Compound	Space group	Case	Functional	Remark	Result
beta-gallium oxide	#12	F_O, threefold (two octahedral Ga neighbors) O site, charge +1, no free-carrier scattering, 1e20 defects/cm³	PBEsol (partly with r2SCAN force constants) + T-matrix and Boltzmann transport	the same calculation in r2SCAN missed its lab check on dopants that give free carriers; the longest shear waves are probably too slow	mode-averaged phonon scattering rate at 1 THz due solely to defect-induced mass disorder 0.00016 ns⁻¹
4H-silicon carbide	-	F_C, 4H polytype, hexagonal (h) C site, neutral, 1 unpaired electron, F relaxed off the site, 1e20 defects/cm³	PBEsol (partly with r2SCAN force constants) + T-matrix and Boltzmann transport	the same calculation in r2SCAN missed its lab check; leaves out scattering by the defect's spin or reorientation; from a small supercell, whose images affect the defect strongly; rough, as an atom is too loosely held to be harmonic	mode-averaged phonon scattering rate at 2 THz due solely to defect-induced mass disorder 0.0051 ns⁻¹; mode-averaged phonon scattering rate at 3 THz due solely to defect-induced mass disorder 0.026 ns⁻¹; mode-averaged phonon scattering rate at 4 THz due solely to defect-induced mass disorder 0.088 ns⁻¹; mode-averaged phonon scattering rate at 6 THz due solely to defect-induced mass disorder 0.55 ns⁻¹; mode-averaged phonon scattering rate at 8 THz due solely to defect-induced mass disorder 3.2 ns⁻¹; mode-averaged phonon scattering rate at 12 THz due solely to defect-induced mass disorder 2.3 ns⁻¹
alpha-alumina	-	Cu_Al, charge -2, Cu relaxed off the site, no free-carrier scattering, 1e20 defects/cm³	r2SCAN + T-matrix and Boltzmann transport	this method missed its lab check on dopants that give free carriers	mode-averaged phonon scattering rate at 2 THz due solely to defect-induced mass disorder 0.15 ns⁻¹; mode-averaged phonon scattering rate at 3 THz due solely to defect-induced mass disorder 0.94 ns⁻¹; mode-averaged phonon scattering rate at 4 THz due solely to defect-induced mass disorder 4.4 ns⁻¹; mode-averaged phonon scattering rate at 6 THz due solely to defect-induced mass disorder 80 ns⁻¹; mode-averaged phonon scattering rate at 8 THz due solely to defect-induced mass disorder 84 ns⁻¹; mode-averaged phonon scattering rate at 12 THz due solely to defect-induced mass disorder 37 ns⁻¹
silicon-I	-	Ru_Si, neutral, 1e20 defects/cm³	PBEsol (partly with r2SCAN force constants) + T-matrix and Boltzmann transport	the same calculation in r2SCAN missed its lab check; from a small supercell, whose images affect the defect strongly	mode-averaged phonon scattering rate at 1 THz due solely to defect-induced mass disorder 0.26 ns⁻¹; mode-averaged phonon scattering rate at 1.5 THz due solely to defect-induced mass disorder 1.8 ns⁻¹; mode-averaged phonon scattering rate at 2 THz due solely to defect-induced mass disorder 10 ns⁻¹; mode-averaged phonon scattering rate at 3 THz due solely to defect-induced mass disorder 170 ns⁻¹; mode-averaged phonon scattering rate at 4 THz due solely to defect-induced mass disorder 54 ns⁻¹; mode-averaged phonon scattering rate at 6 THz due solely to defect-induced mass disorder 45 ns⁻¹